First-principles data

r2SCAN gives zinc-blende CdTe in F-43m a bulk modulus of 40 GPa. Measurements on it find a bulk modulus of 42 GPa (zincblende).

PBEsol predicts that SnPbSe2 in No. 123 has a density of 7.350 g cm⁻³, a ⟨d_NN⟩ of 3.011 Å, a mean Pb–neighbor distance (6 nearest neighbors) of 3.012 Å and a mean Sn–neighbor distance (6 nearest neighbors) of 3.012 Å.